{"formula": "the gas-phase ion-pair formation e⁻ + Ta(NtBu)(NEtMe)2 → Ta(NEtMe)2⁺ (rearranged) + NtBu⁻ + e⁻", "xc": "B2GP-PLYP-D3(BJ)//ωB97X-D3(BJ)", "remark": "not checked against measurements; a ground state's spin is unsure", "thermochemical threshold E_th(0 K) [eV]": 11.37}
{"formula": "the gas-phase ion-pair formation e⁻ + OsO2Cl → OsOCl⁺ + O⁻ + e⁻", "xc": "B2GP-PLYP-D3(BJ)//ωB97X-D3(BJ)", "remark": "not checked against measurements; a ground state's spin is unsure", "thermochemical threshold E_th(0 K) [eV]": 14.18}
{"formula": "gas-phase ion-pair formation e⁻ + SiMe3(NHSiMe3) → SiMe2(NHSiMe3)⁺ + CH3⁻ + e⁻", "xc": "B2GP-PLYP-D3(BJ)//ωB97X-D3(BJ)", "remark": "not checked against measurements", "thermochemical threshold E_th(0 K) [eV]": 9.26}
{"formula": "gas-phase ion-pair dissociation e⁻ + NH2Br → NHBr⁺ + H⁻ + e⁻", "xc": "B2GP-PLYP-D3(BJ)//ωB97X-D3(BJ)", "remark": "not checked against measurements; a ground state's spin is unsure", "thermochemical threshold E_th(0 K) [eV]": 13.51}
{"formula": "gas-phase dissociative electron attachment e⁻ + Sn(tBu)(NMe2) → Sn(tBu) + NMe2⁻", "xc": "r2SCAN-D4//ωB97X-D3(BJ)", "remark": "not checked against measurements", "thermochemical threshold E_th(0 K) [eV]": 2.10}
{"formula": "the gas-phase dissociative electron attachment e⁻ + Si(SiH3) → Si⁻ + SiH3", "xc": "CCSD(T)//ωB97X-D3(BJ)", "remark": "not checked against measurements", "thermochemical threshold E_th(0 K) [eV]": 1.07}
{"formula": "gas-phase ion-pair dissociation e⁻ + SiHFClBr → SiFClBr⁺ + H⁻ + e⁻", "xc": "r2SCAN-D4//ωB97X-D3(BJ)", "remark": "not checked against measurements", "thermochemical threshold E_th(0 K) [eV]": 11.20}
{"formula": "gas-phase ion-pair dissociation e⁻ + SO2F → SOF⁺ + O⁻ + e⁻", "xc": "CCSD(T)//ωB97X-D3(BJ)", "remark": "not checked against measurements", "thermochemical threshold E_th(0 K) [eV]": 11.94}